Simulation summary

compound  space group  case  theory  remark  result
Mg2ScPd2  P-3m1, No. 164  (10-11)-oriented surface, 12.7-Å-thick slab  PET-OMAD-S (machine-learned potential)  -  surface energy 1.1 J/m²
CaMg2Cu4  -  thin (100)-oriented layer, ~13 Å thick, indexed on the ordered crystal's axes, outermost Cu replaced by Co  DFT-HSE06  -  density of states within about 0.2 eV of the Fermi level 0.382 states/eV per atom; spin polarisation near the Fermi level -5.64 %; largest spin moment on one atom 1.965 μB
LaPd4Sn6  -  (001) film, about 10 Å thick (on the ordered crystal's own axes), with Pb for the outermost Sn  DFT-PBEsol  -  density of states within about 0.2 eV of the Fermi level 0.468 states/eV per atom
Sr2Pt4PdGa3  P-4m2, No. 115  Zn_Ga (8-fold site), 1 out of 12  DFT-r2SCAN  -  density of states within about 0.4 eV of the Fermi level 0.388 states/eV per atom
LaAl3O6  C2/c, No. 15  (001)-oriented surface, 5.4-Å-thick slab  HISS  doubtful: it includes the strain energy of another functional's geometry  surface energy 1.3 J/m²
gersdorffite-Pca21 (nickel arsenic sulfide)  -  (010)-oriented surface, 16.8-Å-thick slab  MACE-MPA-0 (machine-learned potential)  -  surface energy 0.7 J/m²
CaRh2Ge2  P4/nmm, No. 129  (100)-oriented surface, 8.4-Å-thick slab  DFT-HSE06  -  density of states within about 0.2 eV of the Fermi level 0.280 states/eV per atom
CdHg4ZnS6  Cm, No. 8  (010)-oriented surface, 12.2-Å-thick slab  Stillinger-Weber (force field)  -  surface energy 0.7 J/m²